Computed values

Formula  Space group  System  Functional  Result
InScN2  P3m1, #156  (0001)-plane biaxial strain: +1%  PBE0  computed Eg 3.2 eV
Hg2SSe  R-3m  on the lattice of Pb2SSe  DFT-PBEsol  electronic DOS in a window of about ±0.2 eV centered on the Fermi energy 0.588 states/eV per atom; ⟨vF⟩ 4.454 10⁵ m/s
MnFe7  P2/m, #10  -  MEAM (force field)  incompressibility 166 GPa
TaW2MoSe8  Pmm2, #25  ε_biax = +2% in the (010) plane, all other strains zero  GFN1-xTB (tight binding)  electronic DOS in a window of about ±0.4 eV centered on the Fermi energy 0.289 states/eV per atom; strain energy 8.577 meV per atom; mean in-plane stress σ∥ (positive = tensile) 3.520 GPa
BaCd2P2  P-3m1, #164  ε_biax = -2.4% in the (0001) plane, all other strains zero  DFT-PBE  strain energy 13.10 meV per atom; mean in-plane stress σ∥ (positive = tensile) -3.500 GPa
GeSi5N8  I-4, #82  (001)-plane biaxial strain: -1.5%  DFT-PBE  volume 10 Å³ per atom
Mn2FeCo  P4/mmm  +2% uniaxial strain along [001], other dimensions held  DFT-PBEsol  computed Eg 0.0 eV
CuAu-ordered Ga2AsSb  P-4m2  +2.4% biaxial strain in the (001) plane  DFT-r2SCAN  minimum optical phonon frequency ω_min at the Γ point (imaginary modes negative) 69.07 cm^-1